Relaxed structures from a DFT study of these cases:
- an S vacancy with added NH near the interface of amorphous HfO2 on monolayer WS2
- an S vacancy near the interface of amorphous HfO2 on monolayer WS2

They can include metastable forms and reference structures, such as a clean host or a free molecule. Learned potentials proposed many of the starting structures, and made any amorphous part.

A periodic cell (H9Hf46NO96S31W16, charge +2), relaxed in HSE06+D3(BJ):
199
Lattice="12.6808 0 0 0 10.9819 0 0 0 19.6542" pbc="T T T"
S 4.464 1.355 1.354
S 1.305 1.359 1.547
S 7.643 1.362 1.526
S 6.056 4.101 1.53
S 9.25 4.106 1.534
S 12.404 4.106 1.54
S 1.314 6.84 1.55
S 7.641 6.852 1.531
S 10.825 6.851 1.523
S 2.9 9.594 1.544
S 12.422 9.608 1.529
S 10.826 1.374 1.568
S 2.882 4.093 1.563
S 4.458 6.836 1.564
S 6.053 9.595 1.554
S 9.233 9.618 1.558
W 5.984 0.488 3.048
W 12.415 0.444 3.096
W 2.964 0.485 3.061
W 9.218 0.464 3.086
W 4.479 3.096 3.054
W 1.297 3.186 3.105
W 7.65 3.196 3.066
W 10.823 3.208 3.103
W 2.888 5.915 3.107
W 6.064 5.924 3.082
W 9.229 5.942 3.071
W 12.403 5.936 3.088
W 1.319 8.675 3.083
W 4.476 8.664 3.097
W 7.631 8.68 3.082
W 10.834 8.685 3.069
N 4.473 1.357 4.005
S 1.337 1.349 4.622
S 7.6 1.373 4.61
S 10.804 1.366 4.642
S 2.918 4.056 4.633
S 6.053 4.071 4.605
S 9.224 4.122 4.634
S 1.308 6.846 4.642
S 4.488 6.828 4.643
S 7.647 6.85 4.624
S 10.805 6.856 4.615
S 2.91 9.617 4.618
S 6.043 9.629 4.626
S 9.233 9.587 4.598
S 12.42 9.583 4.619
S 12.402 4.125 4.65
H 9.032 10.162 6.718
H 5.053 1.336 7.026
H 11.118 7.255 7.143
H 9.115 3.453 7.205
O 2.514 1.91 7.309
O 12.108 2.553 7.338
O 11.879 10.604 7.306
H 6.322 5.462 7.408
O 12.029 7.417 7.403
O 9.147 10.831 7.395
O 6.767 6.312 7.532
Hf 10.772 1.178 7.613
O 1.631 4.732 7.635
O 3.664 6.585 7.624
O 5.735 1.098 7.66
O 5.377 3.845 7.845
O 1.764 9.574 7.835
O 8.986 2.853 7.954
O 4.197 9.919 7.966
Hf 3.644 4.71 8.335
Hf 2.659 0.289 8.362
Hf 1.072 2.874 8.377
O 11.001 4.968 8.353
Hf 12.506 9.169 8.45
O 7.554 8.979 8.5
Hf 0.106 5.776 8.604
Hf 3.236 8.155 8.636
Hf 6.798 2.707 8.678
Hf 6.002 10.217 8.771
O 1.299 7.439 9.083
O 7.474 0.68 9.301
O 0.914 1.073 9.301
Hf 7.21 7.011 9.283
O 10.66 8.847 9.442
O 10.461 0.712 9.495
O 9.14 6.47 9.454
O 5.29 8.05 9.527
Hf 9.067 10.08 9.458
O 2.936 3.231 9.613
O 7.506 4.496 9.575
Hf 9.635 4.445 9.666
O 0.537 4.228 9.918
O 3.728 5.549 10.191
O 3.069 0.199 10.314
O 0.459 9.665 10.343
O 5.951 2.572 10.457
O 12.166 6.547 10.457
O 11.084 3.211 10.649
O 3.053 8.291 10.742
O 5.691 10.608 10.673
O 8.428 8.556 10.886
O 8.505 2.662 10.972
Hf 10.2 7.365 11.002
O 6.484 6.232 11.116
Hf 1.099 0.526 11.249
Hf 0.882 7.907 11.204
Hf 4.619 7.003 11.315
Hf 7.024 1.064 11.424
Hf 10.256 1.589 11.364
O 10.251 5.362 11.436
O 8.83 10.951 11.351
Hf 2.945 4.001 11.495
Hf 6.829 4.168 11.593
Hf 12.188 4.684 11.692
Hf 4.006 10.224 11.843
O 1.509 5.445 11.969
O 1.767 2.308 12.111
O 11.995 0.761 12.225
O 11.648 8.268 12.154
O 4.886 4.234 12.318
O 5.194 8.641 12.486
O 2.055 10.266 12.503
Hf 8.261 9.32 12.797
O 4.578 0.694 12.969
O 6.868 2.446 13.031
O 9.282 7.421 13.025
O 1.537 7.9 13.05
O 8.173 4.699 13.062
O 3.776 6.551 13.154
O 7.081 10.868 13.165
O 9.79 1.727 13.33
O 12.306 3.592 13.403
O 9.954 9.85 13.556
O 2.778 4.045 13.697
O 12.198 6.161 13.671
Hf 1.789 6.091 14.014
Hf 11.063 7.967 14.094
Hf 11.167 0.386 14.182
Hf 1.329 2.614 14.179
O 6.023 5.988 14.227
Hf 8.534 3.052 14.316
Hf 5.028 7.785 14.345
Hf 5.888 0.926 14.444
Hf 8.057 6.315 14.431
O 7.181 8.341 14.408
Hf 1.607 9.468 14.409
Hf 4.639 4.506 14.473
O 12.254 9.619 14.564
O 1.714 0.561 14.693
O 3.561 9.128 14.852
O 4.784 2.529 15.15
Hf 11.569 4.805 15.207
O 10.004 6.205 15.162
O 0.945 4.576 15.349
O 12.445 1.777 15.381
O 1.355 7.556 15.391
O 7.511 1.809 15.535
O 10.185 3.3 15.487
O 7.817 4.567 15.544
O 3.428 5.849 15.496
O 5.708 10.334 15.668
O 10.175 0.572 15.852
O 9.967 8.736 15.914
O 2.268 2.611 16.137
O 11.992 6.558 16.445
O 5.239 7.838 16.376
O 7.85 6.979 16.509
O 5.286 4.535 16.624
Hf 7.06 8.94 16.595
Hf 1.288 0.741 16.744
O 1.651 9.689 16.661
Hf 3.888 9.527 16.866
Hf 11.228 2.109 17.072
Hf 4.239 2.474 17.119
Hf 10.185 7.138 17.144
O 11.835 4.1 17.188
O 8.082 10.542 17.198
O 3.343 0.553 17.328
Hf 1.231 4.001 17.32
Hf 0.835 7.741 17.268
O 12.071 0.15 17.446
Hf 7.2 5.105 17.357
Hf 10.267 10.203 17.388
Hf 7.756 1.583 17.507
Hf 3.801 6.001 17.468
O 3.067 7.931 17.832
O 5.816 1.587 17.932
O 1.638 5.938 17.885
O 0.558 2.232 18.046
O 11.637 8.468 17.976
O 3.257 4.013 18.078
O 9.743 1.305 18.231
O 7.812 3.464 18.164
O 5.646 9.491 18.159
O 9.167 5.688 18.265
O 9.013 8.544 18.309
H 5.828 10.383 18.483
H 9.542 4.88 18.622
O 5.665 6.134 18.552
H 5.828 6.983 18.97
H 8.921 8.383 19.248

A periodic cell (H9Hf46NO96S31W16), relaxed in HSE06+D3(BJ):
199
Lattice="12.6808 0 0 0 10.9819 0 0 0 19.6542" pbc="T T T"
S 2.395 1.535 1.437
S 10.312 4.252 1.546
S 8.693 7.013 1.547
S 11.904 7.002 1.519
S 0.823 9.801 1.527
S 10.308 9.776 1.532
S 5.529 1.535 1.584
S 8.695 1.527 1.55
S 11.921 1.521 1.563
S 0.824 4.255 1.554
S 3.956 4.276 1.6
S 7.114 4.276 1.574
S 2.395 7.022 1.555
S 5.526 7.049 1.613
S 3.979 9.8 1.568
S 7.117 9.782 1.579
W 7.124 0.618 3.127
W 10.302 0.614 3.082
W 0.891 0.659 3.095
W 3.885 0.671 3.107
W 2.381 3.268 3.107
W 5.544 3.361 3.137
W 8.716 3.361 3.098
W 11.901 3.358 3.103
W 0.81 6.099 3.089
W 3.95 6.112 3.141
W 7.126 6.109 3.127
W 10.3 6.099 3.072
W 8.715 8.848 3.089
W 2.386 8.861 3.091
W 5.546 8.877 3.14
W 11.913 8.853 3.051
N 2.381 1.534 4.184
S 11.907 1.512 4.641
S 10.309 4.281 4.642
S 8.733 7.023 4.645
S 11.881 7.02 4.592
S 10.332 9.741 4.587
S 0.819 9.788 4.617
S 5.506 1.528 4.68
S 8.726 1.536 4.654
S 0.813 4.249 4.65
S 3.937 4.248 4.687
S 7.144 4.276 4.67
S 2.361 7.037 4.662
S 5.544 7.032 4.687
S 3.927 9.813 4.666
S 7.15 9.769 4.677
H 2.727 1.748 6.072
H 9.713 10.07 6.684
H 12.062 7.412 6.819
O 2.971 1.879 7.02
H 9.664 3.391 7.142
O 12.535 10.65 7.282
H 6.982 5.41 7.405
O 0.165 7.495 7.371
O 9.784 10.743 7.365
Hf 11.348 1.179 7.528
O 12.672 2.584 7.458
O 2.248 4.709 7.628
O 7.381 6.277 7.562
O 4.278 6.616 7.618
O 5.981 3.855 7.78
O 9.599 2.805 7.91
O 4.944 9.78 7.871
O 2.563 9.752 7.981
Hf 4.263 4.736 8.238
Hf 3.753 0.464 8.344
O 5.787 1.075 8.262
Hf 1.645 2.871 8.432
O 11.677 5.001 8.376
Hf 0.616 9.272 8.401
O 8.204 8.956 8.509
Hf 0.762 5.822 8.574
Hf 7.238 2.579 8.663
Hf 3.902 8.19 8.656
Hf 6.634 10.201 8.857
O 1.951 7.494 9.087
O 8.133 0.661 9.247
O 1.765 1.086 9.291
Hf 7.847 7.027 9.267
O 11.099 0.706 9.431
O 11.359 8.812 9.41
Hf 9.759 10.025 9.411
O 3.627 3.112 9.463
O 9.745 6.391 9.452
O 8.135 4.34 9.57
Hf 10.267 4.376 9.619
O 5.932 8.03 9.582
O 1.242 4.223 9.924
O 4.344 5.477 10.14
O 3.833 0.101 10.316
O 1.088 9.681 10.353
O 6.6 2.507 10.528
O 0.178 6.512 10.461
O 11.769 3.169 10.603
O 3.713 8.223 10.781
O 6.45 10.528 10.788
Hf 10.869 7.317 10.948
O 9.112 8.506 10.864
O 9.208 2.612 11.038
O 7.145 6.177 11.08
Hf 1.828 0.467 11.199
Hf 1.528 7.921 11.191
Hf 10.962 1.537 11.329
Hf 5.262 6.894 11.313
O 9.529 10.896 11.313
Hf 7.759 1.037 11.439
Hf 3.596 3.921 11.421
O 10.914 5.313 11.389
Hf 7.502 4.124 11.566
Hf 0.167 4.651 11.675
Hf 4.71 10.122 11.871
O 2.191 5.353 11.97
O 2.471 2.248 12.07
O 12.295 8.227 12.133
O 0.025 0.727 12.192
O 5.528 4.238 12.254
O 5.896 8.534 12.478
O 2.732 10.18 12.479
Hf 8.93 9.259 12.777
O 7.509 2.403 13.049
O 8.853 4.643 13.046
O 9.945 7.36 13.001
O 2.175 7.826 13.038
O 5.212 0.564 13.058
O 4.429 6.508 13.166
O 7.801 10.841 13.184
O 10.476 1.658 13.306
O 0.3 3.527 13.367
O 10.622 9.79 13.534
O 0.17 6.094 13.635
O 3.464 3.965 13.655
Hf 2.467 6.02 13.992
Hf 11.85 0.325 14.149
Hf 2.003 2.55 14.143
Hf 11.721 7.907 14.07
O 6.695 5.916 14.193
Hf 9.207 2.986 14.295
Hf 5.714 7.715 14.342
Hf 5.31 4.434 14.449
Hf 8.731 6.249 14.414
O 7.859 8.275 14.401
Hf 2.28 9.396 14.39
Hf 6.571 0.85 14.462
O 0.246 9.549 14.535
O 2.377 0.493 14.658
O 4.239 9.057 14.833
O 5.463 2.464 15.134
O 10.677 6.144 15.142
Hf 12.24 4.742 15.183
O 0.437 1.72 15.346
O 1.617 4.508 15.313
O 2.032 7.484 15.376
O 8.202 1.748 15.539
O 10.862 3.238 15.455
O 8.491 4.501 15.523
O 4.095 5.754 15.482
O 6.387 10.25 15.676
O 10.866 0.497 15.822
O 10.635 8.668 15.892
O 2.939 2.547 16.098
O 12.665 6.491 16.427
O 5.911 7.758 16.369
O 8.525 6.902 16.493
O 5.964 4.471 16.588
Hf 7.738 8.857 16.623
O 2.329 9.624 16.634
Hf 1.965 0.677 16.711
Hf 4.569 9.458 16.856
Hf 11.907 2.041 17.046
Hf 4.913 2.414 17.1
Hf 10.86 7.08 17.129
O 12.511 4.035 17.155
O 8.759 10.475 17.167
O 4.021 0.489 17.291
Hf 1.904 3.936 17.293
Hf 7.882 5.031 17.349
Hf 1.512 7.676 17.253
O 0.075 0.082 17.405
Hf 10.945 10.143 17.378
Hf 8.433 1.511 17.512
Hf 4.475 5.93 17.455
O 3.733 7.86 17.797
O 6.487 1.54 17.905
O 2.308 5.871 17.851
O 12.306 8.415 17.938
O 1.229 2.165 18
O 3.92 3.943 18.044
O 8.523 3.393 18.129
O 10.432 1.22 18.196
O 9.838 5.634 18.243
O 6.314 9.392 18.161
O 9.671 8.486 18.29
O 6.326 5.995 18.532
H 6.498 10.239 18.582
H 10.205 4.88 18.712
H 6.436 6.646 19.231
H 9.556 8.301 19.225

A periodic cell (H9Hf46NO96S31W16), relaxed in HSE06+D3(BJ):
199
Lattice="12.6808 0 0 0 10.9819 0 0 0 19.6542" pbc="T T T"
S 4.29 1.488 1.423
S 1.116 1.48 1.515
S 7.464 1.482 1.524
S 2.701 4.225 1.514
S 5.881 4.224 1.507
S 9.064 4.22 1.549
S 12.216 4.22 1.533
S 1.13 6.973 1.508
S 4.287 6.982 1.516
S 7.464 6.98 1.519
S 10.637 6.963 1.519
S 2.713 9.736 1.492
S 5.878 9.744 1.525
S 9.045 9.748 1.543
S 12.227 9.736 1.503
S 10.638 1.494 1.572
W 2.744 0.599 3.03
W 5.829 0.603 3.048
W 4.292 3.271 3.025
W 1.139 8.812 3.046
W 9.031 0.58 3.097
W 12.24 0.56 3.086
W 1.13 3.306 3.078
W 7.455 3.314 3.072
W 10.644 3.324 3.114
W 2.718 6.053 3.061
W 5.872 6.056 3.059
W 9.043 6.063 3.076
W 12.234 6.06 3.07
W 4.292 8.819 3.057
W 7.444 8.811 3.066
W 10.651 8.802 3.052
N 4.279 1.498 4.131
S 1.169 1.472 4.615
S 7.402 1.492 4.632
S 2.746 4.198 4.608
S 5.845 4.205 4.601
S 9.032 4.24 4.64
S 12.246 4.247 4.639
S 1.151 6.981 4.609
S 4.296 6.982 4.606
S 7.445 6.982 4.615
S 10.635 6.978 4.608
S 9.045 9.691 4.585
S 12.243 9.694 4.596
S 2.726 9.76 4.599
S 5.851 9.759 4.617
S 10.634 1.471 4.65
H 4.241 1.53 5.146
H 9.027 10.11 6.696
H 11.299 7.396 6.974
O 2.549 1.974 7.207
H 9.047 3.379 7.161
O 12.11 2.546 7.347
O 11.941 10.642 7.295
O 12.17 7.48 7.372
O 9.203 10.756 7.384
H 6.352 5.392 7.465
Hf 10.767 1.177 7.569
O 1.653 4.733 7.629
O 6.776 6.256 7.58
O 3.687 6.59 7.661
O 5.376 3.848 7.813
O 4.344 9.76 7.843
O 8.989 2.786 7.923
O 1.944 9.737 7.976
Hf 3.13 0.475 8.336
O 5.215 1.057 8.254
Hf 1.108 2.823 8.327
Hf 3.651 4.707 8.307
O 11.043 4.974 8.351
Hf 0.005 9.25 8.418
O 7.604 8.953 8.501
Hf 0.144 5.783 8.577
Hf 3.289 8.191 8.65
Hf 6.633 2.56 8.682
Hf 6.016 10.183 8.865
O 1.33 7.481 9.071
O 7.535 0.644 9.273
O 1.117 1.091 9.307
Hf 7.248 7.022 9.281
O 10.747 8.807 9.426
Hf 9.146 10.024 9.425
O 10.503 0.69 9.463
O 9.146 6.395 9.456
O 3.013 3.177 9.592
O 7.531 4.343 9.587
Hf 9.656 4.372 9.623
O 5.342 8.051 9.59
O 0.6 4.213 9.886
O 3.768 5.501 10.194
O 3.217 0.14 10.341
O 0.489 9.674 10.367
O 5.995 2.503 10.546
O 12.246 6.507 10.463
O 11.146 3.158 10.603
O 3.102 8.247 10.768
O 5.833 10.53 10.797
O 8.497 8.502 10.872
Hf 10.264 7.312 10.957
O 8.594 2.606 11.055
O 6.539 6.181 11.098
Hf 1.221 0.491 11.202
Hf 0.926 7.91 11.19
Hf 10.349 1.534 11.347
Hf 4.667 6.943 11.312
O 8.921 10.889 11.335
O 10.312 5.306 11.393
Hf 7.146 1.029 11.451
Hf 3.017 3.945 11.476
Hf 6.903 4.121 11.582
Hf 12.252 4.631 11.641
Hf 4.089 10.159 11.883
O 1.573 5.361 11.977
O 1.857 2.261 12.111
O 11.692 8.223 12.141
O 12.095 0.734 12.213
O 4.951 4.201 12.316
O 5.271 8.562 12.507
O 2.123 10.203 12.499
Hf 8.326 9.263 12.783
O 9.338 7.364 13.013
O 1.581 7.84 13.039
O 4.61 0.606 13.061
O 6.921 2.397 13.07
O 8.25 4.649 13.066
O 3.826 6.499 13.155
O 7.189 10.835 13.199
O 9.869 1.664 13.327
O 12.373 3.551 13.38
O 10.016 9.795 13.546
O 2.854 3.986 13.7
O 12.26 6.123 13.675
Hf 1.852 6.033 13.998
Hf 11.12 7.913 14.074
Hf 11.246 0.33 14.156
Hf 1.392 2.564 14.156
O 6.093 5.925 14.22
Hf 8.606 2.994 14.309
Hf 5.086 7.707 14.349
Hf 8.127 6.26 14.428
O 7.249 8.284 14.411
Hf 1.672 9.41 14.395
Hf 5.968 0.872 14.463
Hf 4.708 4.443 14.467
O 12.32 9.556 14.549
O 1.773 0.505 14.682
O 3.629 9.069 14.847
O 4.864 2.48 15.163
Hf 11.639 4.755 15.191
O 10.074 6.157 15.158
O 1.013 4.522 15.335
O 12.511 1.729 15.36
O 1.426 7.499 15.385
O 10.259 3.249 15.474
O 7.892 4.514 15.544
O 3.506 5.798 15.491
O 7.597 1.762 15.56
O 5.776 10.277 15.683
O 10.258 0.507 15.832
O 10.036 8.679 15.907
O 2.338 2.557 16.121
O 5.304 7.777 16.375
O 12.067 6.49 16.456
O 7.921 6.927 16.514
O 5.36 4.489 16.622
Hf 7.125 8.88 16.594
O 1.722 9.637 16.65
Hf 1.358 0.688 16.726
Hf 3.958 9.473 16.859
Hf 11.299 2.055 17.05
Hf 4.306 2.42 17.121
Hf 10.265 7.088 17.142
O 11.907 4.042 17.172
O 8.152 10.478 17.196
O 3.411 0.499 17.317
Hf 1.302 3.947 17.304
Hf 0.914 7.686 17.262
O 12.147 0.1 17.429
Hf 7.272 5.05 17.358
Hf 10.344 10.151 17.376
Hf 7.819 1.522 17.526
Hf 3.875 5.95 17.467
O 3.131 7.879 17.815
O 5.874 1.534 17.939
O 1.716 5.88 17.872
O 0.628 2.18 18.021
O 11.723 8.425 17.951
O 3.325 3.957 18.065
O 9.815 1.248 18.204
O 7.882 3.407 18.159
O 9.244 5.629 18.246
O 5.714 9.413 18.154
O 9.12 8.495 18.323
O 5.729 6.065 18.546
H 5.898 10.283 18.528
H 9.615 4.841 18.647
H 5.896 6.844 19.081
H 9.046 8.349 19.266

A periodic cell (H9Hf46NO96S31W16, charge +1, net moment 1 μB), relaxed in HSE06+D3(BJ):
199
Lattice="12.6808 0 0 0 10.9819 0 0 0 19.6542" pbc="T T T"
S 2.327 1.486 1.397
S 8.632 1.492 1.537
S 11.842 1.485 1.543
S 0.746 4.216 1.535
S 10.238 4.22 1.529
S 2.326 6.965 1.541
S 8.628 6.98 1.532
S 11.831 6.963 1.509
S 0.754 9.741 1.51
S 10.241 9.74 1.527
S 5.47 1.495 1.564
S 3.897 4.233 1.579
S 7.054 4.241 1.551
S 5.463 7.002 1.594
S 3.911 9.74 1.553
S 7.049 9.739 1.568
W 11.849 8.809 3.042
W 0.812 0.609 3.062
W 3.823 0.619 3.083
W 7.058 0.582 3.109
W 10.236 0.581 3.069
W 2.312 3.228 3.08
W 5.486 3.323 3.115
W 8.649 3.325 3.082
W 11.827 3.32 3.083
W 0.734 6.051 3.074
W 3.891 6.062 3.122
W 7.062 6.07 3.108
W 10.23 6.063 3.06
W 2.317 8.803 3.075
W 5.475 8.826 3.125
W 8.646 8.811 3.079
N 2.312 1.487 4.089
S 8.658 1.501 4.637
S 11.842 1.479 4.616
S 0.739 4.207 4.624
S 10.239 4.244 4.627
S 2.295 6.978 4.645
S 8.664 6.986 4.634
S 11.812 6.977 4.584
S 0.753 9.74 4.596
S 10.264 9.707 4.577
S 3.859 9.757 4.642
S 5.446 1.492 4.652
S 3.88 4.203 4.657
S 7.081 4.24 4.652
S 5.482 6.983 4.67
S 7.079 9.732 4.662
H 2.731 1.771 6.138
H 9.754 10.085 6.695
H 11.972 7.422 6.937
O 3.022 1.926 7.05
H 9.714 3.403 7.153
O 12.55 10.649 7.263
O 0.041 2.573 7.414
H 6.995 5.419 7.424
O 0.147 7.507 7.365
O 9.807 10.771 7.363
Hf 11.379 1.188 7.56
O 2.262 4.721 7.629
O 7.404 6.287 7.553
O 4.29 6.623 7.618
O 5.992 3.865 7.78
O 9.643 2.805 7.91
O 4.961 9.796 7.867
O 2.58 9.774 7.975
O 5.807 1.086 8.266
Hf 4.277 4.744 8.259
Hf 3.773 0.478 8.367
O 11.697 5.003 8.365
Hf 0.631 9.284 8.405
Hf 1.653 2.892 8.46
O 8.227 8.969 8.505
Hf 0.776 5.838 8.575
Hf 7.254 2.589 8.672
Hf 3.919 8.206 8.652
Hf 6.653 10.208 8.864
O 1.96 7.518 9.069
O 8.154 0.672 9.249
O 1.776 1.097 9.296
Hf 7.871 7.037 9.265
O 11.139 0.705 9.449
O 9.77 6.403 9.448
O 11.375 8.823 9.405
Hf 9.776 10.037 9.419
O 3.635 3.121 9.476
O 8.159 4.347 9.565
Hf 10.289 4.387 9.623
O 5.955 8.047 9.575
O 1.246 4.248 9.923
O 4.37 5.481 10.154
O 3.852 0.115 10.328
O 1.104 9.697 10.353
O 6.618 2.52 10.533
O 0.199 6.529 10.462
O 11.792 3.177 10.604
O 3.729 8.233 10.771
O 6.467 10.542 10.792
O 9.131 8.52 10.864
O 9.229 2.625 11.042
Hf 10.889 7.329 10.951
O 7.163 6.186 11.074
Hf 1.842 0.48 11.209
Hf 1.547 7.939 11.19
Hf 10.982 1.55 11.344
Hf 5.284 6.917 11.31
O 9.549 10.91 11.318
Hf 7.778 1.049 11.445
Hf 3.63 3.926 11.443
O 10.934 5.325 11.388
Hf 7.528 4.136 11.57
Hf 0.187 4.665 11.687
Hf 4.732 10.141 11.886
O 2.214 5.35 11.975
O 2.491 2.258 12.077
O 12.314 8.242 12.134
O 0.046 0.738 12.205
O 5.559 4.237 12.27
O 5.914 8.548 12.481
O 2.75 10.188 12.481
Hf 8.952 9.272 12.78
O 8.876 4.655 13.05
O 9.965 7.373 13.001
O 2.193 7.835 13.037
O 5.234 0.59 13.061
O 7.535 2.414 13.055
O 4.45 6.517 13.159
O 7.819 10.85 13.187
O 10.497 1.668 13.316
O 0.317 3.534 13.373
O 10.643 9.801 13.54
O 0.188 6.1 13.627
O 3.492 3.971 13.665
Hf 2.493 6.029 13.991
Hf 2.024 2.559 14.149
Hf 11.744 7.918 14.07
Hf 11.872 0.334 14.158
O 6.718 5.925 14.199
Hf 9.23 2.999 14.3
Hf 5.73 7.719 14.343
Hf 8.753 6.263 14.415
O 7.878 8.289 14.402
Hf 2.302 9.405 14.392
Hf 6.596 0.866 14.466
Hf 5.338 4.438 14.454
O 0.267 9.556 14.545
O 2.398 0.504 14.664
O 4.264 9.074 14.831
O 5.489 2.475 15.149
O 10.697 6.155 15.143
Hf 12.262 4.753 15.181
O 1.64 4.52 15.313
O 0.461 1.731 15.357
O 2.067 7.494 15.375
O 8.223 1.763 15.546
O 10.884 3.251 15.465
O 8.514 4.513 15.528
O 4.125 5.769 15.481
O 6.409 10.272 15.686
O 10.886 0.513 15.832
O 10.652 8.684 15.898
O 2.964 2.557 16.106
O 0.008 6.515 16.41
O 5.934 7.774 16.369
O 8.546 6.918 16.497
O 5.987 4.482 16.608
Hf 7.763 8.876 16.61
O 2.352 9.635 16.637
Hf 1.985 0.689 16.717
Hf 4.591 9.472 16.854
Hf 11.928 2.058 17.05
Hf 4.936 2.424 17.111
Hf 10.883 7.09 17.125
O 12.533 4.054 17.16
Hf 1.535 7.689 17.248
O 8.78 10.489 17.185
O 4.041 0.5 17.305
Hf 1.927 3.949 17.291
Hf 7.903 5.047 17.348
O 0.096 0.096 17.419
Hf 10.967 10.155 17.379
Hf 8.455 1.529 17.515
Hf 4.499 5.945 17.453
O 3.761 7.874 17.807
O 6.511 1.55 17.928
O 2.33 5.885 17.856
O 12.332 8.419 17.949
O 1.25 2.182 18.009
O 8.537 3.411 18.146
O 3.944 3.958 18.055
O 10.453 1.242 18.209
O 9.867 5.644 18.247
O 6.34 9.404 18.165
O 9.699 8.493 18.296
O 6.356 6.044 18.537
H 6.528 10.271 18.545
H 10.239 4.858 18.654
H 6.5 6.824 19.078
H 9.587 8.301 19.227
